Computed values

r²SCAN predicts that tetragonal Al4Li3SiSr2 in P-4m2 has a density of states within about 0.2 eV of the Fermi level of 0.383 states/eV per atom. r²SCAN gives trigonal C2Nb3Si2V in P3m1 (on the lattice of Nb3VGa2C2) a density of states within about 0.2 eV of the Fermi level of 0.560 states/eV per atom. PBEsol+SOC predicts that hexagonal BPt2 in P6_3/mmc (+1.5% biaxial strain in the (0001) plane) has a density of states within about 0.2 eV of the Fermi level of 0.567 states/eV per atom. GGA-PBEsol predicts that Ti2NbSb in Ama2 has a density of states within about 0.2 eV of the Fermi level of 1.415 states/eV per atom, a shear modulus (Hill average) of 36.79 GPa, a Young's modulus (Hill average) of 101.9 GPa, a Poisson's ratio (Hill average) of 0.385, a longitudinal speed of sound in a polycrystal of 5.153 km/s and a transverse speed of sound in a polycrystal of 2.227 km/s. AM05 gives cubic TiVZr2 in F-43m a density of states within about 0.2 eV of the Fermi level of 1.798 states/eV per atom, a mean Fermi velocity of 3.001 10⁵ m/s, a spin polarisation near the Fermi level of -8.04 % and a largest spin moment on one atom of 1.192 μB. HISS+SOC gives tetragonal AuPd2Zr in I4/mmm (at 10 GPa) a density of states within about 0.2 eV of the Fermi level of 0.257 states/eV per atom and a mean Fermi velocity of 7.280 10⁵ m/s. r²SCAN gives tetragonal InIr2Ti in I4/mmm a density of states within about 0.2 eV of the Fermi level of 0.266 states/eV per atom, a mean Fermi velocity of 7.375 10⁵ m/s, a Drude plasma energy (along c) of 8.035 eV and a resistivity times mean free path, ρλ (along c) of 5.910 10⁻¹⁶ Ω m². optPBE-vdW gives YAu2Si2 in I4/mmm a density of states within about 0.2 eV of the Fermi level of 0.255 states/eV per atom. optB86b-vdW gives trigonal Hf3SSe2Te3 in P3m1 (-4.5% biaxial strain in the (0001) plane) a density of states within about 0.2 eV of the Fermi level of 0.277 states/eV per atom. r²SCAN predicts that FeB-type BMn in Pnma (-2% biaxial strain in the (100) plane) has a density of states within about 0.2 eV of the Fermi level of 0.224 states/eV per atom, a spin polarisation near the Fermi level of -15.01 %, a largest spin moment on one atom of 2.211 μB, an energy relative to the unstrained cell of 12.19 meV/atom and a mean in-plane stress, positive in tension of -12.04 GPa. r²SCAN predicts that HfNbMo2N4 in P3m1 (remark: doubtful: the average over energy may be far from the value at the Fermi level itself, and can even change the other way) has a density of states within about 0.2 eV of the Fermi level of 0.510 states/eV per atom. DFT-LDA predicts that rhombohedral H6LuOs in R-3m has a density of states within about 0.2 eV of the Fermi level of 0.437 states/eV per atom and a largest spin moment on one atom of 0.001 μB. HISS+SOC gives rhombohedral O2ScSn in R-3m (on the lattice of InSnO2) a density of states within about 0.2 eV of the Fermi level of 0.106 states/eV per atom. GGA-PBEsol predicts that HfTaC2 in R-3m has a density of states within about 0.2 eV of the Fermi level of 0.277 states/eV per atom, a mean Fermi velocity of 7.454 10⁵ m/s, a Drude plasma energy (mean over directions) of 6.271 eV, a Drude plasma energy (in the basal plane) of 6.176 eV, a Drude plasma energy (along c) of 6.457 eV and a resistivity times mean free path, ρλ (mean over directions) of 10.15 10⁻¹⁶ Ω m². HSE gives tetragonal RhSc4Zr in P4/mmm a density of states within about 0.2 eV of the Fermi level of 0.799 states/eV per atom. rev-vdW-DF2 gives cubic GeSn3Ta4 in P-43m (remark: doubtful) a density of states within about 0.2 eV of the Fermi level of 1.013 states/eV per atom. SCAN+rVV10 predicts that monoclinic ReS2Se2W in Cm has a density of states within about 0.2 eV of the Fermi level of 0.392 states/eV per atom. HSE12s gives rhombohedral GeMoO2 in R-3m (-1% uniaxial strain along [11-20]) (remark: doubtful) a density of states within about 0.2 eV of the Fermi level of 0.268 states/eV per atom. DFT-LDA predicts that tetragonal Ni2PtY3 in P4/mmm has a density of states within about 0.2 eV of the Fermi level of 0.653 states/eV per atom. r²SCAN predicts that tetragonal BCo2NiY in P4/mmm has a density of states within about 0.2 eV of the Fermi level of 0.157 states/eV per atom. DFT-LDA predicts that tetragonal Ru6SiZn in P4/mmm has a density of states within about 0.2 eV of the Fermi level of 1.052 states/eV per atom. r2SCAN+rVV10+SOC predicts that Zr2MoRu in Fm-3m has a density of states within about 0.2 eV of the Fermi level of 1.034 states/eV per atom and a mean Fermi velocity of 4.592 10⁵ m/s. optPBE-vdW gives tetragonal AlMgPt2Sr in I-4m2 (on the lattice of CaMgPt2Al) a density of states within about 0.2 eV of the Fermi level of 0.395 states/eV per atom. rVV10 predicts that monoclinic PdPt in C2/m has a density of states within about 0.2 eV of the Fermi level of 2.102 states/eV per atom and a mean Fermi velocity of 2.681 10⁵ m/s.